First-principles data

Within DFT (r2SCAN), orthorhombic MgInSn3 (space group Ama2) is found to have a reflectivity at 450 nm of 66 %, a reflectivity at 550 nm of 66 %, a reflectivity at 633 nm of 66 % and a reflectivity at 650 nm of 66 %.